DFT results

A15 Mo3Pt (space group Pm-3n) (-1% biaxial strain in the (001) plane) was studied in DFT (PBEsol), where its density of states within about 0.2 eV of the Fermi level equals 0.995 states/eV per atom, its energy relative to the unstrained cell equals 5.725 meV/atom and its mean in-plane stress, positive in tension equals -6.030 GPa.